Formula  System  Method  Remark  Interlayer distance between facing atomic planes [angstrom]  Dipole potential step (upper vacuum relative to lower vacuum) [mV]  Rigid-layer shear mode frequency [1/cm]  Wavenumber of the rigid-layer breathing mode [1/cm]  K-point splitting of the top two valence bands [meV]  ⟨φ⟩_top − ⟨φ⟩_bottom (layer averages of the electrostatic potential at the atoms) [mV]
rhombohedrally stacked H-MoTe2 bilayer (AbA/BcB from bottom to top)  biaxial strain of +1%, stacking sequence read from the bottom up, capital letters denote anions  r2SCAN+rVV10  not checked against measurements  3.541  -57.2  14.8  23.6  64  -54.6